DFT results

Q: What does r²SCAN+rVV10 give for a surface W atom (bonded to H and 10 W, and to C of the adsorbate; level with the adsorbate-free surface's top heavy atom; one of 2 alike) beside the adsorbed product of the step InMe3 → InMe2* + Me* on clean W(110) (areal coverage of 0.88 per square nanometer) (remark: the product may have lower forms)?
A: The d(W–H) is 2.20 Å, the shortest W–W bond is 2.69 Å, the longest W–W bond is 3.16 Å and the W–C bond length to the adsorbate is 2.40 Å.